According to r2SCAN, the (111) surface of TiW2Re (F-43m) has a surface energy of 3.51 J/m². According to r2SCAN, the (001) surface of Be15O16Ru (Cm) has a surface energy of 1.15 J/m². According to r2SCAN, the (111) surface of Al4CoFe2 (I4/mmm) has a surface energy of 1.97 J/m². According to r2SCAN, the (21-34) surface of La3ScO6 (R-3) has a surface energy of 0.95 J/m². At the r2SCAN+rVV10 level, the (010) surface of dimorphite (As4S3) (Pnma) shows a surface energy of 0.15 J/m². According to r2SCAN, the (101) surface of GePd5Ti (P4/mmm) has a surface energy of 1.64 J/m². At the r2SCAN+rVV10 level, the (13-2) surface of K2Sn2Se5 (C2/c) shows a surface energy of 0.30 J/m². According to r2SCAN+rVV10, the (01-15) surface of K2Si (R-3m) has a surface energy of 0.26 J/m².